Calculated properties

Q: What does DFT-PBEsol give for CaAuGa (Pnma, no. 62) (r2SCAN structure, axes b < a < c)?
A: The product of bulk resistivity and electron mean free path for current along a, with constant mean free path is 26.4 ×10⁻¹⁶ Ω m², the product of bulk resistivity and electron mean free path for current along b, with constant mean free path is 16.1 ×10⁻¹⁶ Ω m², the (ρ₀λ)_c, constant mean free path is 15.7 ×10⁻¹⁶ Ω m² and the ρ0λ from the directionally averaged conductivity in the constant-mean-free-path approximation is 18.3 ×10⁻¹⁶ Ω m².